Computed values

PBEsol run on FePt2Ni (space group P4/mmm), Ge-for-Fe substitution, 1/8 substitution finished: ΔE_sub = -0.5 eV